compound, space group, system, theory, remark, result, measured
hexagonal Cl1 Te1 Y1(112̄0), P6₃mc, 8.5 Å thick, r2SCAN, -, average distance from each atom to its closest neighbor 2.715 angstrom; z_max − z_min of the slab's atomic positions 7.322 angstrom; minimum interatomic distance 2.602 angstrom, -
3R-TaS2, R3m, "sheet, 2 layers", LDA, -, density of states N(E) averaged over approximately EF ± 0.2 eV 0.744 states/eV per atom, -
monoclinic C3 Ge1 Si3 Sn1, Cm, -, MACE-MPA-0 (machine-learned potential), -, enthalpy of formation 0.37 eV per atom, -
orthorhombic As1 Ga3 Sb2, Imm2, "neutral F in an interstitial position (Fᵢ), 30-atom supercell, elemental reference states", r2SCAN, -, defect formation energy -1.99 eV, -
zirconium carbosulfide MAX phase, -, "Cl atom occupying a C lattice site (Cl_C), 1 of 8 replaced", r2SCAN, -, density of states N(E) averaged over approximately EF ± 0.4 eV 0.353 states/eV per atom, -
monoclinic Cr1 Li2 O3, Cc, -, PBE, -, total magnetic moment per atom 0.33 μB per atom, -
orthorhombic Be2 F6 Zn1, C222, -, HSE06@PBE, -, theoretical energy gap 8.40 eV, -
trigonal Cd1 Mg2 O4 Zn1(112̄0), P3m1, 4.9 Å thick, r2SCAN+D4, -, conduction band minimum below the vacuum level 3.43 eV, -
orthorhombic C3 Pb1 Si2(1 0 0), Imm2, 6.5 Å thick, PET-OMat-S (machine-learned potential), -, surface energy σ 1.92 J m-2, -
WZ aluminum arsenide(101̄0), -, 13.9 Å thick, rev-vdW-DF2, -, theoretical energy gap 1.52 eV, bulk AlAs (F-43m): band gap 2.15 eV (300 K)
cubic niobium monocarbide(1 1 0), F4̄3m, 3.4 Å thick, revPBE, -, theoretical energy gap 0.00 eV, "bulk NbC (phase not stated): band gap 0 eV (a metal, no gap)"
In3PAsSb, Cm, "(010) surface, 6.6 Å film", HSE06, -, ionisation energy 5.27 eV, -
rhombohedral Cl1 F1 H1 Na1(112̄0), R3m, 8.1 Å thick, PW91, doubtful: it includes the strain energy of another functional's geometry, surface energy σ 0.13 J m-2, -
germanium-I, -, -, WC, -, incompressibility 68 GPa, bulk modulus 75 GPa (4-coordinated)
3R-MoS2, R3m, "sheet, 1 layer", r2SCAN+D3(BJ)-ATM, -, conduction band minimum below the vacuum level 4.38 eV, MoS2 (P63/mmc): electron affinity 4 eV
monoclinic Br7 Cl2 Cs3 Mg3, C2/m, -, SevenNet-0 (machine-learned potential), -, vt (polycrystal) 1.395 km s⁻¹; Debye temperature (elastic) 144.6 K, -
LuRuB4, Pbam, -, PBE, -, theoretical energy gap 0.00 eV, -
Al3AsSb2, P-4m2, "neutral As vacancy, 24-atom cell", PBE, -, mean outward NN displacement Δr around the defect -0.096 angstrom; displacement d_max of the most displaced host atom 1.021 angstrom, -
α′-Ag₃In, Pm3̄m, "Au atom occupying an Ag lattice site (Au_Ag), 1 of 24 replaced", PBEsol, doubtful, density of states N(E) averaged over approximately EF ± 0.4 eV 0.313 states/eV per atom, -
monoclinic Hf1 S1 Se3 Zr1, Pm, -, PBE+D3(BJ), -, theoretical energy gap 0.26 eV, -
alpha-germanium monotelluride(112̄0), -, 6.3 Å thick, LDA, -, theoretical lowest direct bandgap 0.540 eV, -
monoclinic Ta5 V1, P2/m, -, r2SCAN, -, lattice parameter a 2.838 angstrom; lattice parameter b 4.608 angstrom; lattice parameter c 7.978 angstrom; D_calc 15.21 g cm⁻³; average distance from each atom to its closest neighbor 2.779 angstrom; mean separation ⟨d⟩ between vanadium and its 8 closest neighbors 2.788 angstrom, -
monoclinic iridium(III) bromide, C2/m, "2D form, 2 monolayers", r2SCAN+D3(BJ), -, average distance from each atom to its closest neighbor 2.492 angstrom; vertical height h between the lowest and highest atoms 8.832 angstrom; average layer-to-layer distance 6.043 angstrom, -
zinc-blende ZnTe(1 1 0), -, 10.7 Å thick, PBE, -, conduction band minimum below the vacuum level 3.27 eV, "ZnTe (cubic, F-43m): electron affinity 3.5 eV"